NaMnO<sub>2</sub> (space group P2/c, no. 13), uniaxially strained by +1.5% along [001], zero transverse strain / HSE06 / calculated bandgap 3.5 eV